{"compound": "Fr₂NaInF₆", "space_group": "Fm3̄m, #225", "method": "HISS", "computed smallest direct gap [eV]": 8.262, "hole mass (harmonic mean over directions) [m_e]": 1.610}
{"compound": "Al5N4As", "space_group": "Cm", "system": "neutral Al vacancy (next to 4 N), 30-atom cell", "method": "mBEEF", "density of states within about 0.4 eV of the Fermi level [states/eV per atom]": 0.173}